Computed values

compound; symmetry; case; functional; remark; reflectance at 589 nm [%]; refractive index at 589 nm; extinction coefficient at 589 nm; refractive index at 193 nm; extinction coefficient at 193 nm
Cr8InGa; P4/m; 1 + 1 superlattice; r2SCAN-L; "not the ground state; doubtful"; 64.29; 5.002; 4.472; 1.577; 2.406